Calculated properties

IrFeZr (space group Imma, orthorhombic), (013) surface plane; r2SCAN; surface energy 2.4 J/m²
Ti4ZrN6 (space group C2/m, monoclinic); r2SCAN; formation energy -1.7 eV per atom